DFT results

EtOH adsorbed on AlN(0001), with NH2 on three in four of the top Al atoms and NH3 on the rest (coverage 1.00 × 10¹⁴ cm⁻², molecular state) was studied in RPBE-D3//r²SCAN+rVV10 (remark: not checked against measurements; the slab has an unscreened polarization field), where its adsorption energy, defined as E(adsorbate/surface) − E(surface) − E(free adsorbate) equals -0.46 eV.
Within ωB97M-V//r²SCAN+rVV10, HfCp2Me2 adsorbed on dried amorphous SiO2, with strained, exposed Si and 1.4 free OH per nm² (coverage 0.69 × 10¹⁴ cm⁻², molecular state) (remark: the same calculation in r2SCAN+rVV10 missed its lab check; one small patch, and a learned potential made the glass; the surface is metastable, as it has a lower form; at best metastable, as a reacted form is lower in r2SCAN+rVV10) is found to have an adsorption energy, defined as E(adsorbate/surface) − E(surface) − E(free adsorbate) of -1.34 eV.